Simulation summary

formula & symmetry & case & method & ΔEf [eV atom⁻¹] & experiment \\
\hline
Zn3SbI2Cl & Pm & - & r²SCAN+rVV10 & -0.56 & - \\
Ga5 La3 O14 Sn1 & P321, No. 150 & - & r²SCANh & -2.67 & - \\
Al2 Ta1 & Immm, No. 71 & - & r2SCAN & -0.13 & - \\
Ag1 Bi3 & R-3m, No. 166 & - & r²SCAN+rVV10 & 0.13 & - \\
Bi6 O8 S1 & R-3, No. 148 & - & r2SCAN & -1.18 & - \\
Ca1 Ir2 Zn9 & I41/amd, No. 141 & - & r2SCAN & -0.29 & - \\
Ca(N3)2 & Fddd & - & r²SCANh & -0.17 & formation enthalpy 14.6 kJ/mol, or 0.0216 eV/atom \\
Co1 Ge2 Y1 & Cmcm, No. 63 & - & r2SCAN & -0.61 & - \\
In1 N4 P1 Zn2 & Pmn21, No. 31 & - & r2SCAN & -0.45 & - \\
La4 P3 S1 & Cmmm, No. 65 & - & r²SCAN+rVV10 & -2.03 & - \\
Hf1 Hg6 & P4/mmm, No. 123 & - & r2SCAN & 0.08 & - \\
Ba2 O6 Te1 Zn1 & Fm-3m, No. 225 & - & r²SCAN0 & -2.23 & - \\
Mg3 Mo1 O6 & R-3, No. 148 & - & r2SCAN & -2.62 & - \\
Ca2 Mo1 O5 & C2, No. 5 & - & r²SCANh & -2.78 & - \\
O13 Y2 Zr5 & P1, No. 1 & without spin polarization & HSE06 & -3.63 & - \\
La1 Mn2 Ni3 & P6/mmm, No. 191 & - & r2SCAN & -0.24 & - \\
In6 O13 Ti2 & R-3, No. 148 & - & r2SCAN & -2.19 & - \\
Mg1 Ni2 Y6 & Immm, No. 71 & - & r2SCAN & -0.19 & - \\
Al1 C1 Y1 & P4/nmm, No. 129 & without spin polarization & rev-vdW-DF2 & -0.42 & - \\
Li1 N1 O3 & R-3c, No. 167 & - & r²SCANh & -1.01 & formation enthalpy -115.47 kcal/mol (298 K) \\
As1 In3 S2 & Pmn21, No. 31 & - & r²SCAN+rVV10 & -0.53 & - \\
Tb6ScS8 & Fm-3m & - & r2SCAN & -2.35 & - \\
Cu5SnO4(BO3)2 & P21/c & - & r²SCAN+U & -1.51 & - \\
O12 Sn1 V4 & P-1, No. 2 & - & r²SCAN+rVV10 & -2.38 & - \\